Simulation summary

GaZn3Pt4 (space group Fmmm)
functional: PBEsol
density of states within about 0.4 eV of the Fermi level: 0.212 states/eV per atom

YRu2Ge2 (space group I4/mmm), (100) surface, 8.4 Å film
functional: HSE06
density of states within about 0.2 eV of the Fermi level: 0.539 states/eV per atom

Al4CuNiCo2 (space group Amm2), neutral point defect Vac_Cu, 32-atom cell, chemical potentials of the pure elements
functional: LDA
remark: doubtful: it includes the strain energy of another functional's geometry
defect formation energy: 0.3 eV

Pd2GeSi (space group P21), (100) surface, 4.9 Å film
functional: LDA
work function: 4.7 eV

Pt4Zr3Sb4 (space group I-42m), neutral point defect Vac_Zr (site 2 of 2), 33-atom cell, chemical potentials of the pure elements
functional: PBEsol
defect formation energy: 4.3 eV

(110) AuMoZr2 surface (space group P4/mmm), 7.2 Å slab
functional: SCAN+rVV10
density of states within about 0.2 eV of the Fermi level: 0.959 states/eV per atom

(010) Ni5PdFe6 surface (space group Cmmm), 10.6 Å slab
functional: PBEsol
work function: 4.7 eV

Pd3AgCu2 (space group P-3m1), (10-10) surface, 9.4 Å film
functional: PBEsol
density of states within about 0.2 eV of the Fermi level: 0.616 states/eV per atom

MoNbTi4Si2 (space group Pm)
functional: EV93
density of states within about 0.4 eV of the Fermi level: 1.219 states/eV per atom

Ba3MgGe2 (space group Ibam)
functional: PBEsol
remark: without LO-TO splitting
top optical phonon: 211 cm⁻¹

TiNb2HfO8 (space group Pm), point defect N_O (site 4 of 8), 1 out of 16
functional: HISS
density of states within about 0.4 eV of the Fermi level: 0.119 states/eV per atom

RhCoCuAl3 (space group Amm2)
functional: LDA
density of states within about 0.2 eV of the Fermi level: 0.510 states/eV per atom

Ta3W3Mo (space group Cm), Nb substituting for W (site 1 of 3), 1 in 12
functional: PET-MAD-S 1.6 (machine-learned potential)
substitution energy: 0.0 eV

CdV2Cl6 (space group C2/m)
functional: r²SCAN+rVV10
remark: not the ground state
lattice constant a: 13.20 Å
lattice constant b: 3.678 Å
lattice constant c: 8.619 Å
density: 3.477 g/cm³
mean distance to the nearest neighbour: 2.502 Å
β of the conventional cell: 102.8 °

K2NiF4-type ZrBa2O4, point defect Ag_Zr, 1 out of 5
functional: r²SCAN+rVV10
substitution energy: 11.8 eV

NaO3Cl (space group P2_13), point defect Sr_Na, 1 out of 8
functional: AM05
remark: doubtful: it includes the strain energy of another functional's geometry
substitution energy: 0.5 eV